Relaxed structures from a DFT study of Hdmap adsorbed on Al-terminated Ni2Al3(10-11)

They can include metastable forms and reference structures, such as a clean host or a free molecule. Learned potentials proposed many of the starting structures, and made any amorphous part.

A slab (Al60C5H13NNi30O), relaxed in rev-vdW-DF2 with the first 50 atoms held:
110
Lattice="11.7163 0 0 -5.5533 10.3166 0 0 0 27.5" pbc="T T F"
Al 5.361 1.13 6
Al 1.908 3.193 6
Al -1.546 5.256 6
Al 6.716 7.32 6
Al 3.262 9.383 6
Al 2.685 0.572 6.108
Al 8.154 1.882 6.054
Al -0.769 2.635 6.108
Al 4.7 3.946 6.054
Al 7.493 4.698 6.108
Al 1.246 6.009 6.054
Al 4.039 6.762 6.108
Al -2.208 8.072 6.054
Al 0.585 8.825 6.108
Al 6.055 10.136 6.054
Ni 9.837 0.777 7.418
Ni 6.383 2.841 7.418
Ni 2.929 4.904 7.418
Ni -0.524 6.967 7.418
Ni -3.978 9.031 7.418
Ni 7.162 0.221 7.528
Ni 3.708 2.284 7.528
Ni 0.254 4.348 7.528
Ni -3.2 6.411 7.528
Ni 5.063 8.474 7.528
Al 2.598 0.427 8.839
Al -0.856 2.49 8.839
Al 7.407 4.553 8.839
Al 3.953 6.617 8.839
Al 0.499 8.68 8.839
Al 5.391 1.179 8.892
Al 8.184 1.932 8.946
Al 1.937 3.243 8.892
Al 4.73 3.995 8.946
Al -1.517 5.306 8.892
Al 1.276 6.059 8.946
Al 6.746 7.369 8.892
Al -2.178 8.122 8.946
Al 3.292 9.433 8.892
Al 6.085 10.185 8.946
Ni 7.074 0.074 10.257
Ni 3.62 2.138 10.257
Ni 0.166 4.201 10.257
Ni -3.287 6.264 10.257
Ni 4.975 8.328 10.257
Ni 0.945 1.582 10.366
Ni 9.207 3.645 10.366
Ni 5.753 5.708 10.366
Ni 2.299 7.771 10.366
Ni -1.155 9.835 10.366
Al 1.2 5.926 11.642
Al -2.263 7.986 11.632
Al 6.013 10.049 11.642
Al 2.619 0.459 11.724
Al 5.424 1.236 11.728
Al 8.092 1.785 11.697
Al -0.86 2.482 11.688
Al 4.644 3.854 11.671
Al 7.406 4.545 11.68
Al 3.96 6.638 11.713
Al 0.521 8.715 11.723
Al 1.951 3.292 11.773
Al -1.497 5.341 11.775
Al 6.767 7.395 11.798
Al 3.331 9.481 11.762
Ni 0.856 1.388 13.19
Ni 9.114 3.463 13.211
Ni 5.639 5.541 13.17
Ni 2.179 7.597 13.193
Ni -1.272 9.639 13.162
Ni 9.844 0.913 13.331
Ni 6.45 2.93 13.28
Ni 3.02 4.976 13.299
Ni -0.465 7.045 13.259
Ni -3.946 9.115 13.275
Al 5.366 1.097 14.37
Al -0.635 2.773 14.384
Al 7.578 4.847 14.366
Al 1.099 5.696 14.405
Al -2.384 7.787 14.399
Al 3.154 9.438 14.437
Al 5.843 9.855 14.396
Al 2.736 0.589 14.503
Al 2.006 3.127 14.47
Al 4.642 3.753 14.549
Al -1.534 5.255 14.481
Al 4.072 6.886 14.461
Al 6.675 7.313 14.537
Al 0.574 8.861 14.502
Al 8.008 1.778 14.678
O 5.088 4.082 16.487
H 5.533 4.961 16.574
H 5.417 2.121 16.835
N 8.026 2.048 16.947
H 9.758 3.279 16.916
H 7.553 4.098 16.916
H 10.075 1.516 16.963
H 6.603 0.497 17.314
C 9.43 2.32 17.344
H 2.742 10.304 17.323
C 5.684 3.058 17.358
C 7.212 3.195 17.46
C 7.613 0.794 17.624
H 9.514 2.364 18.446
H 7.485 3.34 18.524
H 3.895 3.034 18.562
H 7.659 0.925 18.721
C 4.981 3.119 18.701
H 5.201 4.066 19.218
H 5.322 2.291 19.341

A slab (Al60C5H13NNi30O), relaxed in rev-vdW-DF2 with the first 50 atoms held:
110
Lattice="11.7163 0 0 -5.5533 10.3166 0 0 0 27.5" pbc="T T F"
Al 5.361 1.13 6
Al 1.908 3.193 6
Al -1.546 5.256 6
Al 6.716 7.32 6
Al 3.262 9.383 6
Al 2.685 0.572 6.108
Al 8.154 1.882 6.054
Al -0.769 2.635 6.108
Al 4.7 3.946 6.054
Al 7.493 4.698 6.108
Al 1.246 6.009 6.054
Al 4.039 6.762 6.108
Al -2.208 8.072 6.054
Al 0.585 8.825 6.108
Al 6.055 10.136 6.054
Ni 9.837 0.777 7.418
Ni 6.383 2.841 7.418
Ni 2.929 4.904 7.418
Ni -0.524 6.967 7.418
Ni -3.978 9.031 7.418
Ni 7.162 0.221 7.528
Ni 3.708 2.284 7.528
Ni 0.254 4.348 7.528
Ni -3.2 6.411 7.528
Ni 5.063 8.474 7.528
Al 2.598 0.427 8.839
Al -0.856 2.49 8.839
Al 7.407 4.553 8.839
Al 3.953 6.617 8.839
Al 0.499 8.68 8.839
Al 5.391 1.179 8.892
Al 8.184 1.932 8.946
Al 1.937 3.243 8.892
Al 4.73 3.995 8.946
Al -1.517 5.306 8.892
Al 1.276 6.059 8.946
Al 6.746 7.369 8.892
Al -2.178 8.122 8.946
Al 3.292 9.433 8.892
Al 6.085 10.185 8.946
Ni 7.074 0.074 10.257
Ni 3.62 2.138 10.257
Ni 0.166 4.201 10.257
Ni -3.287 6.264 10.257
Ni 4.975 8.328 10.257
Ni 0.945 1.582 10.366
Ni 9.207 3.645 10.366
Ni 5.753 5.708 10.366
Ni 2.299 7.771 10.366
Ni -1.155 9.835 10.366
Al 8.102 1.806 11.645
Al 4.65 3.86 11.63
Al 1.194 5.926 11.64
Al 2.592 0.418 11.681
Al -0.85 2.503 11.714
Al 7.424 4.589 11.723
Al 3.978 6.658 11.731
Al 6.784 7.426 11.727
Al -2.258 7.983 11.669
Al 0.513 8.7 11.716
Al 3.317 9.494 11.744
Al 6 10.036 11.697
Al 5.407 1.218 11.787
Al 1.961 3.275 11.768
Al -1.484 5.344 11.774
Ni 0.83 1.418 13.201
Ni 9.082 3.479 13.183
Ni 5.629 5.509 13.164
Ni 2.2 7.582 13.181
Ni -1.244 9.652 13.198
Ni 9.949 0.837 13.334
Ni 6.452 2.921 13.278
Ni 2.966 4.984 13.253
Ni -0.503 7.076 13.296
Ni -3.934 9.134 13.292
Al 2.784 0.732 14.359
Al 8.026 1.584 14.411
Al 4.522 3.639 14.394
Al 1.061 5.755 14.414
Al 6.622 7.338 14.365
Al 3.371 9.296 14.4
Al 5.402 1.094 14.505
Al -0.748 2.759 14.454
Al 1.867 3.212 14.467
Al 7.504 4.797 14.499
Al -1.613 5.279 14.476
Al 4.045 6.736 14.529
Al -2.363 7.905 14.53
Al 0.68 8.899 14.469
Al 6.05 10.003 14.692
O -2.444 8.073 16.545
H -2.902 10.041 16.575
H -2.762 7.199 16.871
H 6.826 8.033 17.034
N 6.246 10.047 16.976
H 9.735 0.185 17.141
H 1.469 1.355 17.099
H -0.241 1.809 17.168
H 4.57 8.759 17.18
C -3.06 9.194 17.272
C 0.49 1.057 17.498
C -4.564 8.978 17.504
C 4.893 9.754 17.517
H -1.203 9.582 18.294
C -2.263 9.432 18.539
H 0.517 1.042 18.604
H -4.751 8.893 18.593
H 4.914 9.789 18.622
H 2.918 0.015 19.053
H -2.356 8.579 19.23

A slab (Al60C5H13NNi30O), relaxed in rev-vdW-DF2 with the first 50 atoms held:
110
Lattice="11.7163 0 0 -5.5533 10.3166 0 0 0 27.5" pbc="T T F"
Al 5.361 1.13 6
Al 1.908 3.193 6
Al -1.546 5.256 6
Al 6.716 7.32 6
Al 3.262 9.383 6
Al 2.685 0.572 6.108
Al 8.154 1.882 6.054
Al -0.769 2.635 6.108
Al 4.7 3.946 6.054
Al 7.493 4.698 6.108
Al 1.246 6.009 6.054
Al 4.039 6.762 6.108
Al -2.208 8.072 6.054
Al 0.585 8.825 6.108
Al 6.055 10.136 6.054
Ni 9.837 0.777 7.418
Ni 6.383 2.841 7.418
Ni 2.929 4.904 7.418
Ni -0.524 6.967 7.418
Ni -3.978 9.031 7.418
Ni 7.162 0.221 7.528
Ni 3.708 2.284 7.528
Ni 0.254 4.348 7.528
Ni -3.2 6.411 7.528
Ni 5.063 8.474 7.528
Al 2.598 0.427 8.839
Al -0.856 2.49 8.839
Al 7.407 4.553 8.839
Al 3.953 6.617 8.839
Al 0.499 8.68 8.839
Al 5.391 1.179 8.892
Al 8.184 1.932 8.946
Al 1.937 3.243 8.892
Al 4.73 3.995 8.946
Al -1.517 5.306 8.892
Al 1.276 6.059 8.946
Al 6.746 7.369 8.892
Al -2.178 8.122 8.946
Al 3.292 9.433 8.892
Al 6.085 10.185 8.946
Ni 7.074 0.074 10.257
Ni 3.62 2.138 10.257
Ni 0.166 4.201 10.257
Ni -3.287 6.264 10.257
Ni 4.975 8.328 10.257
Ni 0.945 1.582 10.366
Ni 9.207 3.645 10.366
Ni 5.753 5.708 10.366
Ni 2.299 7.771 10.366
Ni -1.155 9.835 10.366
Al 4.663 3.858 11.643
Al 1.191 5.92 11.649
Al -2.262 7.993 11.629
Al 6.002 10.064 11.634
Al 2.599 0.448 11.71
Al 8.11 1.792 11.662
Al 1.978 3.289 11.739
Al 7.418 4.56 11.709
Al -1.5 5.357 11.747
Al 3.967 6.637 11.706
Al 0.517 8.714 11.721
Al 5.413 1.226 11.76
Al -0.827 2.533 11.757
Al 6.765 7.407 11.778
Al 3.326 9.473 11.758
Ni 0.804 1.392 13.247
Ni 9.114 3.439 13.231
Ni 5.637 5.522 13.196
Ni 2.189 7.59 13.172
Ni -1.277 9.634 13.183
Ni 9.867 0.864 13.292
Ni 6.445 2.914 13.286
Ni 2.985 4.99 13.253
Ni -0.468 7.043 13.251
Ni -3.926 9.106 13.264
Al 2.739 0.666 14.438
Al 5.358 1.077 14.444
Al 1.838 3.217 14.398
Al 4.519 3.639 14.416
Al 7.57 4.813 14.43
Al -1.477 5.189 14.414
Al -2.385 7.742 14.391
Al 3.194 9.37 14.441
Al 5.85 9.794 14.363
Al 8.01 1.644 14.51
Al 1.128 5.796 14.463
Al 4.076 6.844 14.465
Al 6.698 7.293 14.497
Al 0.599 8.865 14.496
Al -0.794 2.578 14.664
O 7.927 2.26 16.448
H 6.994 2.574 16.536
H 9.897 0.414 16.842
H 0.642 0.809 16.934
N -0.877 2.296 16.999
H 1.237 2.487 17.005
H -2.024 4.061 17.309
H -0.262 4.282 17.313
C 0.467 1.799 17.38
C 9.867 1.288 17.517
H 2.027 10.067 17.491
C -1.074 3.617 17.636
C 8.431 1.733 17.716
C 7.567 0.584 18.21
H 6.524 0.911 18.333
H 8.387 2.574 18.427
H 10.212 0.949 18.514
H 0.545 1.723 18.481
H -1.056 3.525 18.739
H 7.932 0.228 19.185

A slab (Al60C5H13NNi30O), relaxed in rev-vdW-DF2 with the first 50 atoms held:
110
Lattice="11.7163 0 0 -5.5533 10.3166 0 0 0 27.5" pbc="T T F"
Al 5.361 1.13 6
Al 1.908 3.193 6
Al -1.546 5.256 6
Al 6.716 7.32 6
Al 3.262 9.383 6
Al 2.685 0.572 6.108
Al 8.154 1.882 6.054
Al -0.769 2.635 6.108
Al 4.7 3.946 6.054
Al 7.493 4.698 6.108
Al 1.246 6.009 6.054
Al 4.039 6.762 6.108
Al -2.208 8.072 6.054
Al 0.585 8.825 6.108
Al 6.055 10.136 6.054
Ni 9.837 0.777 7.418
Ni 6.383 2.841 7.418
Ni 2.929 4.904 7.418
Ni -0.524 6.967 7.418
Ni -3.978 9.031 7.418
Ni 7.162 0.221 7.528
Ni 3.708 2.284 7.528
Ni 0.254 4.348 7.528
Ni -3.2 6.411 7.528
Ni 5.063 8.474 7.528
Al 2.598 0.427 8.839
Al -0.856 2.49 8.839
Al 7.407 4.553 8.839
Al 3.953 6.617 8.839
Al 0.499 8.68 8.839
Al 5.391 1.179 8.892
Al 8.184 1.932 8.946
Al 1.937 3.243 8.892
Al 4.73 3.995 8.946
Al -1.517 5.306 8.892
Al 1.276 6.059 8.946
Al 6.746 7.369 8.892
Al -2.178 8.122 8.946
Al 3.292 9.433 8.892
Al 6.085 10.185 8.946
Ni 7.074 0.074 10.257
Ni 3.62 2.138 10.257
Ni 0.166 4.201 10.257
Ni -3.287 6.264 10.257
Ni 4.975 8.328 10.257
Ni 0.945 1.582 10.366
Ni 9.207 3.645 10.366
Ni 5.753 5.708 10.366
Ni 2.299 7.771 10.366
Ni -1.155 9.835 10.366
Al 8.112 1.797 11.632
Al 4.655 3.856 11.642
Al 1.187 5.936 11.64
Al 6.015 10.062 11.63
Al -0.828 2.513 11.73
Al 1.962 3.302 11.732
Al 7.434 4.595 11.732
Al 3.964 6.639 11.707
Al 6.768 7.426 11.74
Al -2.262 7.992 11.661
Al 0.503 8.704 11.72
Al 2.619 0.468 11.755
Al 5.428 1.216 11.757
Al -1.488 5.349 11.754
Al 3.316 9.467 11.777
Ni 6.433 2.929 13.247
Ni 9.093 3.449 13.181
Ni 5.643 5.514 13.175
Ni 2.188 7.584 13.194
Ni 9.878 0.854 13.266
Ni 0.837 1.363 13.261
Ni 2.976 4.994 13.255
Ni -0.489 7.05 13.275
Ni -3.915 9.097 13.283
Ni -1.29 9.66 13.252
Al 5.309 1.147 14.433
Al 7.97 1.599 14.406
Al 1.914 3.163 14.388
Al 4.55 3.702 14.434
Al -1.583 5.228 14.44
Al 1.067 5.724 14.413
Al 6.737 7.248 14.408
Al 5.844 9.769 14.35
Al -0.737 2.698 14.486
Al 7.524 4.724 14.528
Al 4.097 6.842 14.457
Al -2.321 7.861 14.507
Al 0.626 8.901 14.464
Al 3.224 9.363 14.493
Al 2.661 0.548 14.653
O -2.54 7.782 16.51
H -2.87 6.857 16.645
H -0.989 10.05 16.876
N 2.556 0.375 16.971
H 0.466 0.58 17.037
H -4.522 9.204 17.017
H 1.94 2.404 17.078
H 3.702 2.15 17.188
C -4.321 10.205 17.419
C 2.725 1.755 17.494
H 0.009 7.88 17.483
C -1.865 9.888 17.531
C -2.078 8.4 17.749
C -0.794 7.737 18.224
H -0.948 6.658 18.364
H -2.886 8.236 18.482
H -4.386 10.191 18.523
H -1.605 10.293 18.528
H 2.647 1.747 18.598
H -0.469 8.168 19.183
